{"compound": "Zr2BTe", "space_group": "P63/mmc", "system": "neutral Zr vacancy, 32-atom cell", "method": "DFT (r2SCAN)", "DOS near EF (about ±0.4 eV) [states/eV per atom]": 0.453}
{"compound": "tetragonal HfNi2B2", "space_group": "I4/mmm, No. 139", "system": "neutral B-on-Ni antisite (BNi), supercell size: 25 atoms", "method": "DFT (r2SCAN)", "DOS near EF (about ±0.4 eV) [states/eV per atom]": 0.490}
{"compound": "tetragonal La4SbTe7", "space_group": "P-4m2, No. 115", "method": "SOGGA", "remark": "doubtful", "DOS near EF (about ±0.4 eV) [states/eV per atom]": 0.213}
{"compound": "tetragonal BaSr3Ta4Ir4", "space_group": "I4mm, No. 107", "method": "DFT-PBEsol", "DOS near EF (about ±0.4 eV) [states/eV per atom]": 0.788, "ΔH_mix relative to SrTaIr (P4/nmm) and BaTaIr (P4/nmm) [meV per atom]": 3.706}